DFT results

crystal  space group  theory  result
CaAu4Ga4  P42/nmc  DFT (r2SCAN)  electric field gradient V_zz at Ca -2.37 ×10²¹ V/m²; η of the EFG at Ca 0.00; abs(C_Q) for Ca 2.34 MHz; max. NQR freq. (Ca) 0.501 MHz; electric field gradient V_zz at Ga 2.50 ×10²¹ V/m²; η of the EFG at Ga 0.70
orthorhombic La₂InN  #63  DFT (r2SCAN)  absorption cross section per particle volume (C_abs/V) for a small sphere immersed in water, 400 to 700 nm 21 μm²/μm³; absorption cross section per particle volume (C_abs/V) for a small sphere immersed in water, 700 to 1350 nm 5.5 μm²/μm³